Relaxed structures from a DFT study of Ni on Ga's site at the P core of the perfect 60° dislocation in GaP (F-43m)

They can include metastable forms and reference structures, such as a clean host or a free molecule. Learned potentials proposed many of the starting structures, and made any amorphous part.

The defect in the dipole's cell (Ga287NiP288, net moment 1 μB), relaxed in r2SCAN:
576
Lattice="18.2202 -18.9769 -0.8794 21.7806 18.9769 0.4988 0 0 15.4207" pbc="T T T"
P 23.845 -0.411 -0.212
P 22.12 -3.561 0.01
Ga 17.635 -2.761 -0.013
Ga 24.336 -2.754 0.015
P 20.069 -6.72 0.144
Ga 22.289 -5.931 0.13
P 15.489 -3.61 0.062
P 19.846 -16.207 0.188
Ga 15.507 -15.423 0.24
Ga 22.134 -15.409 0.186
P 22.302 -13.035 0.218
Ga 17.871 -12.251 0.239
Ga 24.583 -12.277 0.241
P 17.91 -9.888 0.238
P 24.627 -9.875 0.219
Ga 20.128 -9.088 0.202
P 26.879 -6.639 0.198
Ga 15.649 -5.963 0.192
P 29.164 -3.286 0.182
P 15.656 -13.065 0.293
Ga 13.544 -9.171 0.329
Ga 26.886 -9.067 0.26
P 13.5 -6.852 0.306
Ga 29.133 -5.752 0.261
Ga 11.24 -3.183 0.287
P 10.775 -0.884 0.331
P 11.332 -9.906 0.471
Ga 31.62 -2.631 0.471
Ga 9.1 -6.185 0.581
P 38.892 -0.419 0.632
P 6.873 -6.806 0.682
P 9.093 -3.897 0.709
P 32.249 -0.309 0.703
Ga 34.562 0.425 0.663
Ga 4.942 -2.746 0.813
P 35.062 2.759 0.8
Ga 33.121 6.758 0.916
P 5.427 -0.42 0.994
Ga 1.17 0.427 1.008
Ga 30.905 3.808 0.961
P 30.894 6.104 1.017
Ga 7.664 0.454 1.06
P 8.548 2.649 1.099
P 28.747 3.004 1.118
Ga 28.66 9.859 1.114
P 10.878 5.668 1.223
Ga 26.492 6.799 1.195
P 13.13 9.088 1.241
P 26.454 9.122 1.212
P 24.331 5.948 1.31
Ga 13.051 6.644 1.297
P 19.868 9.079 1.334
Ga 15.376 9.878 1.311
Ga 22.082 9.883 1.306
P 22.138 12.244 1.332
P 15.451 12.274 1.313
Ga 24.35 13.063 1.287
P 15.615 2.738 1.45
Ni 10.834 3.371 1.351
Ga 24.458 3.599 1.371
P 17.687 5.917 1.373
Ga 19.902 6.712 1.364
Ga 17.719 13.037 1.353
P 17.916 15.407 1.411
P 24.507 15.419 1.36
Ga 20.201 16.216 1.416
P 22.31 2.754 1.464
Ga 17.825 3.547 1.461
P 13.891 -0.496 1.614
Ga 16.048 0.399 1.633
P 20.522 -0.419 1.699
P 27.156 -0.335 1.713
Ga 22.69 0.408 1.677
P 18.761 -3.571 1.94
Ga 20.948 -2.765 1.91
P 25.572 -3.507 1.987
Ga 14.398 -2.811 1.974
Ga 27.827 -2.651 2.039
Ga 29.07 0.87 1.968
Ga 18.786 -15.405 2.125
Ga 21.2 -12.245 2.145
P 21.247 -9.872 2.133
Ga 23.491 -9.089 2.135
P 16.751 -6.743 2.125
P 23.449 -6.704 2.075
Ga 18.943 -5.931 2.064
Ga 25.687 -5.892 2.102
P 16.541 -16.234 2.157
P 18.956 -13.041 2.162
Ga 14.605 -12.254 2.237
P 28 -9.91 2.206
Ga 16.816 -9.098 2.172
P 30.266 -6.606 2.219
P 12.363 -3.866 2.172
P 14.623 -9.915 2.26
Ga 12.416 -6.167 2.262
Ga 10.226 -9.181 2.426
Ga 32.554 -5.881 2.355
P 32.714 -3.492 2.406
P 10.212 -6.875 2.48
Ga 35.061 -2.75 2.465
Ga 5.822 -5.993 2.627
Ga 8.05 -2.993 2.63
P 35.574 -0.415 2.581
Ga 37.862 0.402 2.57
P 5.866 -3.656 2.715
P 10.676 -0.821 2.66
Ga 31.363 0.692 2.674
Ga 34.102 3.64 2.748
P 34.177 5.969 2.825
P 8.537 -0.685 2.917
P 2.205 -0.397 2.933
P 31.898 2.965 2.86
Ga 4.49 0.434 2.958
P 5.006 2.761 2.993
Ga 7.378 3.479 2.976
Ga 29.801 6.829 2.968
P 29.771 9.137 3.022
P 12.13 2.69 3.126
Ga 27.647 3.76 3.067
P 7.477 5.878 3.053
P 27.605 6.071 3.106
Ga 9.781 6.619 3.074
Ga 12.007 9.93 3.142
P 14.291 5.889 3.236
Ga 23.222 6.736 3.242
P 16.515 9.081 3.245
P 23.178 9.089 3.226
Ga 25.369 9.902 3.155
P 25.397 12.242 3.2
P 25.568 2.807 3.305
Ga 14.367 3.492 3.342
P 21.033 5.924 3.296
Ga 16.522 6.695 3.284
Ga 18.752 9.868 3.262
P 18.822 12.241 3.277
Ga 21.061 13.043 3.271
P 21.258 15.407 3.334
Ga 23.503 16.243 3.313
Ga 12.673 0.435 3.411
P 19 2.754 3.411
Ga 21.184 3.564 3.378
P 17.197 -0.422 3.601
P 23.845 -0.411 3.644
Ga 19.371 0.404 3.593
Ga 25.976 0.482 3.595
Ga 17.63 -2.761 3.848
P 15.479 -3.603 3.93
P 22.12 -3.562 3.867
Ga 11.172 -2.978 3.943
Ga 24.336 -2.753 3.872
P 19.854 -16.207 4.045
Ga 22.145 -15.407 4.042
P 20.07 -6.72 4.002
Ga 22.289 -5.932 3.987
P 29.165 -3.288 4.039
Ga 15.507 -15.423 4.098
P 22.305 -13.036 4.074
Ga 17.872 -12.251 4.097
Ga 24.586 -12.281 4.088
P 17.911 -9.888 4.096
P 24.627 -9.88 4.075
Ga 20.129 -9.088 4.058
Ga 26.884 -9.074 4.112
P 26.88 -6.645 4.055
Ga 15.645 -5.954 4.051
Ga 29.133 -5.755 4.116
P 15.657 -13.065 4.152
Ga 13.538 -9.147 4.208
P 13.49 -6.822 4.206
P 11.333 -9.901 4.331
Ga 31.621 -2.632 4.327
Ga 9.119 -6.094 4.417
P 6.896 -6.763 4.53
P 9.086 -3.774 4.511
P 38.897 -0.42 4.489
Ga 34.562 0.425 4.52
P 32.249 -0.309 4.56
Ga 4.987 -2.738 4.687
P 35.063 2.759 4.657
Ga 30.904 3.811 4.817
Ga 33.121 6.763 4.774
P 5.583 -0.418 4.861
Ga 1.177 0.426 4.866
Ga 7.939 0.372 4.936
P 30.895 6.107 4.873
P 8.513 2.676 4.951
P 28.746 3.006 4.974
Ga 28.674 9.892 4.969
Ga 10.972 3.359 5.076
P 10.884 5.798 5.075
Ga 13.13 6.663 5.144
Ga 26.499 6.813 5.051
P 13.133 9.092 5.095
P 26.467 9.14 5.066
Ga 24.361 13.07 5.147
Ga 24.461 3.606 5.227
P 17.69 5.918 5.225
P 24.338 5.956 5.165
Ga 19.905 6.715 5.218
P 19.872 9.083 5.189
Ga 15.385 9.879 5.164
Ga 22.086 9.887 5.162
P 15.451 12.274 5.168
P 22.147 12.25 5.188
Ga 17.721 13.037 5.208
P 24.539 15.429 5.223
P 15.627 2.739 5.296
P 22.314 2.758 5.32
Ga 17.838 3.547 5.318
P 17.918 15.407 5.267
Ga 20.204 16.215 5.274
P 13.807 -0.502 5.394
Ga 15.983 0.391 5.459
Ga 22.693 0.412 5.533
P 20.525 -0.417 5.555
P 27.155 -0.335 5.569
P 18.758 -3.568 5.797
P 25.572 -3.509 5.842
Ga 14.334 -2.804 5.822
Ga 20.946 -2.764 5.766
Ga 29.068 0.872 5.822
P 23.45 -6.707 5.931
Ga 18.941 -5.929 5.92
Ga 27.827 -2.652 5.895
P 16.544 -16.235 6.012
Ga 18.79 -15.405 5.98
P 18.959 -13.041 6.018
Ga 21.203 -12.246 6.002
P 21.249 -9.873 5.99
Ga 16.816 -9.093 6.027
Ga 23.492 -9.092 5.993
P 16.749 -6.738 5.981
Ga 25.687 -5.895 5.958
P 12.205 -3.646 5.991
Ga 14.604 -12.251 6.093
P 14.624 -9.913 6.119
P 28 -9.913 6.066
P 30.266 -6.612 6.075
Ga 12.355 -5.988 6.099
Ga 32.555 -5.884 6.211
Ga 10.226 -9.143 6.27
P 10.196 -6.829 6.323
P 32.714 -3.494 6.261
Ga 35.063 -2.751 6.321
P 35.577 -0.416 6.436
Ga 37.867 0.401 6.426
Ga 5.848 -5.962 6.488
Ga 8.151 -2.945 6.523
Ga 31.361 0.693 6.528
P 5.944 -3.621 6.585
Ga 34.1 3.643 6.603
P 31.897 2.966 6.715
P 34.177 5.971 6.68
P 2.24 -0.397 6.774
Ga 4.544 0.419 6.801
P 5.025 2.757 6.846
Ga 29.803 6.842 6.822
P 8.791 -0.689 6.862
Ga 7.381 3.483 6.888
Ga 27.648 3.766 6.922
P 7.474 5.878 6.913
P 29.775 9.153 6.875
P 27.609 6.078 6.962
Ga 9.762 6.628 6.988
Ga 12.011 9.925 7.004
Ga 25.379 9.916 7.01
P 12.186 2.638 7.095
P 14.306 5.898 7.104
Ga 16.542 6.702 7.141
Ga 23.226 6.742 7.097
P 16.519 9.085 7.102
P 23.186 9.097 7.081
Ga 18.757 9.871 7.117
P 18.826 12.243 7.132
P 25.418 12.258 7.056
Ga 21.066 13.045 7.126
P 25.57 2.81 7.16
Ga 14.423 3.51 7.188
Ga 21.186 3.565 7.235
P 21.036 5.926 7.15
P 21.267 15.408 7.189
Ga 23.515 16.244 7.168
Ga 12.651 0.29 7.256
P 19.002 2.755 7.268
P 17.168 -0.418 7.436
Ga 19.351 0.401 7.436
P 23.845 -0.408 7.5
Ga 25.976 0.485 7.451
P 22.119 -3.56 7.722
Ga 17.604 -2.757 7.693
Ga 24.335 -2.751 7.726
Ga 22.288 -5.93 7.842
P 15.45 -3.598 7.769
P 19.863 -16.209 7.897
Ga 15.505 -15.423 7.949
Ga 22.155 -15.414 7.901
P 22.308 -13.041 7.93
Ga 17.872 -12.248 7.949
P 17.911 -9.885 7.95
P 24.628 -9.884 7.933
Ga 20.129 -9.086 7.913
P 20.069 -6.718 7.856
P 26.881 -6.649 7.91
Ga 15.631 -5.946 7.901
P 29.164 -3.291 7.893
P 15.658 -13.066 8.004
Ga 24.586 -12.285 7.961
Ga 13.522 -9.107 8.039
Ga 26.884 -9.078 7.978
P 13.457 -6.771 8.016
Ga 29.133 -5.758 7.973
Ga 11.194 -2.935 8.016
P 10.691 -0.666 7.986
P 11.326 -9.884 8.176
Ga 31.619 -2.634 8.181
Ga 9.102 -6.119 8.287
P 38.913 -0.421 8.339
P 6.884 -6.778 8.393
P 9.103 -3.828 8.406
P 32.247 -0.31 8.412
Ga 34.558 0.425 8.372
Ga 4.995 -2.742 8.546
P 35.061 2.758 8.509
Ga 33.12 6.777 8.623
P 5.551 -0.426 8.744
Ga 1.202 0.422 8.712
Ga 30.905 3.816 8.671
P 30.895 6.113 8.726
Ga 7.899 0.329 8.787
P 8.505 2.648 8.837
P 28.748 3.009 8.828
Ga 28.667 9.884 8.826
P 10.886 5.784 8.95
Ga 26.495 6.809 8.906
P 26.462 9.135 8.922
Ga 10.933 3.335 8.994
P 24.335 5.954 9.021
Ga 13.132 6.661 9.014
P 13.133 9.089 8.956
P 19.874 9.084 9.045
Ga 15.387 9.878 9.023
Ga 22.089 9.888 9.017
P 15.452 12.273 9.024
P 22.15 12.251 9.043
Ga 24.366 13.07 9.001
Ga 24.459 3.604 9.083
P 17.694 5.921 9.084
Ga 19.909 6.717 9.075
Ga 17.722 13.037 9.063
P 17.922 15.406 9.121
P 24.546 15.427 9.078
Ga 20.21 16.215 9.127
P 15.625 2.739 9.158
P 22.311 2.756 9.177
Ga 17.838 3.552 9.173
P 13.864 -0.491 9.28
Ga 16.017 0.387 9.336
P 20.509 -0.416 9.406
P 27.158 -0.333 9.422
Ga 22.682 0.409 9.386
P 18.746 -3.566 9.643
Ga 20.937 -2.763 9.616
P 25.572 -3.506 9.695
Ga 14.349 -2.799 9.689
Ga 27.828 -2.651 9.749
Ga 29.07 0.875 9.677
Ga 18.787 -15.404 9.827
P 21.248 -9.871 9.842
Ga 23.491 -9.09 9.849
P 16.741 -6.735 9.829
P 23.45 -6.705 9.784
Ga 18.934 -5.927 9.771
Ga 25.687 -5.892 9.812
P 16.542 -16.236 9.86
P 18.958 -13.04 9.868
Ga 14.601 -12.243 9.936
Ga 21.201 -12.244 9.855
P 14.616 -9.901 9.949
P 27.999 -9.92 9.927
Ga 16.812 -9.09 9.878
P 30.265 -6.614 9.931
P 12.262 -3.727 9.927
Ga 12.374 -6.044 9.976
Ga 10.225 -9.155 10.13
Ga 32.554 -5.885 10.067
P 32.712 -3.495 10.115
P 10.2 -6.849 10.185
Ga 35.06 -2.752 10.172
Ga 5.844 -5.964 10.348
P 35.574 -0.417 10.285
Ga 37.863 0.4 10.268
P 5.94 -3.625 10.45
Ga 8.15 -2.956 10.387
Ga 31.363 0.695 10.382
Ga 34.101 3.646 10.454
P 34.176 5.975 10.528
P 2.229 -0.397 10.641
P 31.899 2.967 10.567
Ga 4.53 0.416 10.675
P 5.019 2.753 10.712
Ga 29.802 6.837 10.677
P 29.773 9.146 10.731
P 8.787 -0.697 10.772
Ga 7.379 3.466 10.778
Ga 27.648 3.763 10.777
P 7.475 5.866 10.781
P 27.607 6.074 10.816
Ga 9.764 6.616 10.872
P 23.184 9.095 10.937
Ga 12.009 9.922 10.867
Ga 25.377 9.913 10.866
P 25.415 12.255 10.913
P 12.172 2.625 10.985
P 25.569 2.808 11.015
P 14.301 5.891 10.968
P 21.035 5.926 11.008
Ga 16.537 6.698 11.001
Ga 23.224 6.74 10.953
P 16.518 9.083 10.959
Ga 18.756 9.87 10.973
P 18.826 12.242 10.988
Ga 21.066 13.044 10.981
P 21.269 15.407 11.044
Ga 23.519 16.243 11.023
Ga 12.634 0.275 11.115
P 18.995 2.754 11.126
Ga 14.411 3.5 11.052
Ga 21.182 3.564 11.091
P 17.175 -0.42 11.315
Ga 19.355 0.402 11.303
Ga 25.974 0.483 11.303
P 23.843 -0.41 11.351
P 15.466 -3.597 11.635
P 22.117 -3.56 11.571
Ga 17.618 -2.759 11.554
Ga 24.334 -2.753 11.578
P 19.846 -16.207 11.746
P 20.067 -6.719 11.705
Ga 22.286 -5.93 11.694
P 29.165 -3.287 11.747
Ga 15.507 -15.423 11.799
Ga 22.133 -15.403 11.754
P 15.656 -13.064 11.849
P 22.303 -13.033 11.782
Ga 17.871 -12.25 11.802
Ga 24.585 -12.28 11.824
P 17.91 -9.887 11.799
P 24.627 -9.878 11.786
Ga 20.127 -9.087 11.765
Ga 26.884 -9.069 11.836
P 26.88 -6.641 11.762
Ga 15.638 -5.949 11.76
Ga 29.133 -5.753 11.828
Ga 13.535 -9.146 11.896
P 13.483 -6.821 11.877
Ga 11.193 -2.962 11.878
P 10.694 -0.694 11.884
P 11.331 -9.901 12.031
Ga 31.621 -2.631 12.036
Ga 9.104 -6.134 12.145
P 6.883 -6.788 12.249
P 38.886 -0.421 12.189
Ga 34.564 0.426 12.225
P 9.099 -3.844 12.272
P 32.251 -0.309 12.266
Ga 4.989 -2.742 12.405
P 35.062 2.76 12.362
Ga 30.905 3.81 12.525
Ga 33.121 6.763 12.478
P 5.543 -0.429 12.621
Ga 1.159 0.428 12.556
P 30.895 6.106 12.58
Ga 7.911 0.325 12.697
P 8.502 2.641 12.729
P 28.748 3.004 12.682
Ga 28.665 9.875 12.681
P 10.881 5.769 12.826
Ga 26.495 6.805 12.761
P 13.13 9.086 12.815
P 26.46 9.13 12.778
Ga 10.955 3.305 12.938
Ga 24.459 3.602 12.937
P 17.686 5.915 12.942
P 24.334 5.952 12.876
Ga 13.12 6.653 12.881
Ga 19.902 6.712 12.931
P 19.87 9.08 12.901
Ga 15.382 9.875 12.88
Ga 22.085 9.885 12.872
P 22.146 12.248 12.899
P 15.449 12.271 12.879
Ga 17.718 13.035 12.917
Ga 24.361 13.067 12.857
P 24.541 15.423 12.938
P 15.605 2.733 13.026
P 22.311 2.755 13.03
Ga 17.821 3.544 13.031
P 17.914 15.405 12.974
Ga 20.198 16.214 12.976
P 13.819 -0.5 13.184
Ga 15.989 0.381 13.202
Ga 22.691 0.41 13.241
P 20.522 -0.418 13.262
P 27.155 -0.335 13.276
P 18.761 -3.57 13.499
P 25.57 -3.506 13.549
Ga 20.948 -2.765 13.472
Ga 29.07 0.869 13.53
P 23.448 -6.703 13.638
Ga 18.942 -5.931 13.627
Ga 14.363 -2.8 13.554
Ga 27.826 -2.651 13.603
P 16.539 -16.232 13.717
Ga 18.785 -15.405 13.685
P 18.954 -13.041 13.724
Ga 21.198 -12.244 13.711
P 21.246 -9.871 13.697
Ga 16.817 -9.098 13.733
Ga 23.49 -9.088 13.702
P 16.751 -6.743 13.683
Ga 25.686 -5.891 13.666
P 12.295 -3.791 13.745
Ga 14.607 -12.261 13.793
P 14.627 -9.926 13.807
P 27.999 -9.906 13.774
P 30.266 -6.605 13.784
Ga 12.387 -6.105 13.821
Ga 32.554 -5.881 13.922
Ga 10.227 -9.178 13.984
P 10.201 -6.873 14.039
P 32.714 -3.491 13.97
Ga 35.061 -2.75 14.029
P 35.574 -0.414 14.143
Ga 37.863 0.403 14.131
Ga 5.841 -5.976 14.2
Ga 31.363 0.692 14.236
P 5.936 -3.636 14.307
Ga 8.151 -2.988 14.257
Ga 34.101 3.64 14.31
P 31.898 2.964 14.423
P 34.177 5.968 14.386
P 2.172 -0.397 14.48
Ga 4.439 0.439 14.491
Ga 29.801 6.827 14.532
P 4.988 2.759 14.552
Ga 27.647 3.758 14.632
P 7.477 5.878 14.63
P 29.771 9.135 14.585
Ga 7.358 3.477 14.66
P 27.606 6.068 14.671
Ga 12.005 9.932 14.722
Ga 25.374 9.909 14.721
P 8.749 -0.733 14.753
P 14.288 5.883 14.83
Ga 9.781 6.621 14.765
Ga 23.223 6.738 14.807
P 16.513 9.078 14.815
P 23.181 9.092 14.792
Ga 18.749 9.866 14.828
P 18.819 12.238 14.842
P 25.411 12.25 14.769
Ga 21.057 13.041 14.834
P 25.568 2.805 14.87
Ga 14.339 3.482 14.911
Ga 21.182 3.563 14.943
P 21.033 5.924 14.862
Ga 16.519 6.69 14.856
P 21.249 15.404 14.895
Ga 23.489 16.241 14.867
P 12.086 2.673 15.003
P 18.997 2.753 14.978
Ga 12.704 0.389 15.067
P 17.191 -0.423 15.16
Ga 19.366 0.402 15.153
Ga 25.976 0.482 15.16
